amorphous InGaZnO4 cooled from the melt at 3 K/ps, In atom (bonded to 6 O; 3.70 Å from the defect) at an O vacancy with one H 4.4 Å away (charge +1; as H on metal; the missing O was bonded to 2 Ga and 1 Zn; the metals nearest to the vacant site are Ga at 1.8 Å, Ga at 2.0 Å, Zn at 2.7 Å, Zn at 2.9 Å and Zn at 3.2 Å); r2SCAN (remark: such values missed their lab check, which had only other elements; a learned potential made the glass); ¹¹⁵In NMR quadrupolar coupling parameter C_Q: 188 MHz; ηQ: 0.70
amorphous In-Ga-Zn-O (In:Ga:Zn = 1:1:2), In atom (with a share of the trapped electrons; neighbours O at 2.09, 2.23, 2.23 and 2.42 Å; nearest metal Zn at 2.74 Å; 4.04 Å from the defect) at interstitial H (charge -1; as a hydroxyl; nearest metals Zn at 2.2 Å, In at 2.4 Å, Zn at 2.4 Å, Zn at 2.7 Å and Zn at 3.0 Å); LAK on r2SCAN geometries (remark: such values missed their lab check, which had only other elements; a learned potential made the glass; it may ionize in a larger cell; metals trap two of the electrons, and in HSE06 such forms are almost never as stable as charge +1); ¹¹⁵In NMR quadrupolar coupling parameter C_Q: -187 MHz; ηQ: 0.38